Computed values

Q: What does MACE-MPA-0 (machine-learned potential) give for the (110) surface of PdNiSi2 (Pmm2) (6.8 Å film)?
A: The specific surface energy is 0.9 J m⁻².